First-principles data

RuNiSi<sub>4</sub> in P4/mmm | GGA-PBE | formation energy from the elements: -0.3 eV per atom
WGeTa in I4mm | r²SCAN | formation energy from the elements: 0.1 eV per atom
TaRuN in P4/nmm | GGA-PBE | formation energy from the elements: -0.6 eV per atom
TaMo<sub>2</sub>N<sub>3</sub> in P-62m | WC | formation energy from the elements: -1.0 eV per atom
CsAu<sub>3</sub>Te<sub>2</sub> in P-3m1 | r²SCAN | formation energy from the elements: -0.5 eV per atom
Ti<sub>2</sub>CuAl in P4/mmm | MACE-MPA-0 (machine-learned potential) | formation energy from the elements: -0.2 eV per atom
TiAgIn<sub>2</sub> in P3m1 | optB88-vdW | formation energy from the elements: 0.1 eV per atom
TaWTi2 in F-43m | SevenNet-l3i5 (machine-learned potential) | formation energy from the elements: -0.1 eV per atom
InGaBP<sub>3</sub> in Imm2 | LDA | formation energy from the elements: -0.1 eV per atom
SrSn<sub>2</sub>P<sub>2</sub> in P-3m1 | GGA-PBEsol | formation energy from the elements: -0.3 eV per atom
InB<sub>2</sub>N<sub>3</sub> in P3m1 | PET-OMAD-S (machine-learned potential) | formation energy from the elements: -0.2 eV per atom
epsilon-tantalum nitride in P-62m | GGA-PBE | formation energy from the elements: -1.2 eV per atom; vs experiment: TaN (phase not stated): formation enthalpy -242.62 kJ/mol (298 K)
TaNbCN in Pmm2 | GGA-PBEsol | formation energy from the elements: -0.8 eV per atom
OsSe2 in Pnnm | SCAN | formation energy from the elements: -0.2 eV per atom; vs experiment: OsSe2 (Pa-3): formation enthalpy -120.1 kJ/mol (298.15 K)
AlB2-type ScB2 in P6/mmm | r²SCAN (remark: doubtful: it includes the strain energy of another functional's geometry) | formation energy from the elements: -0.9 eV per atom; vs experiment: formation enthalpy -307 kJ/mol (AlB2 type, solution calorimetry)
In2AlPAs2 in I-4m2 | GGA-PBE | formation energy from the elements: -0.3 eV per atom
TiTaMo2 in P4mm | MACE-MPA-0 (machine-learned potential) | formation energy from the elements: -0.1 eV per atom
TiMo<sub>3</sub>Al<sub>2</sub>C<sub>2</sub> in P3m1 | r²SCAN | formation energy from the elements: -0.4 eV per atom
ordered Sc<sub>0.5</sub>In<sub>0.25</sub>Al<sub>0.25</sub>N in R-3m | GGA-PBEsol | formation energy from the elements: -1.3 eV per atom
Si3HfCN3 in P4mm | GGA-PBEsol (remark: doubtful) | formation energy from the elements: -0.5 eV per atom
BaAg<sub>2</sub>S<sub>2</sub> in P-3m1 | vdW-DF-C09 | formation energy from the elements: -1.1 eV per atom
NaPCO in R3m | SevenNet-l3i5 (machine-learned potential) | formation energy from the elements: -0.5 eV per atom
VNbCN in R3m | GGA-PBE | formation energy from the elements: -0.8 eV per atom
WPtSi in F-43m | GGA-PBEsol | formation energy from the elements: 0.3 eV per atom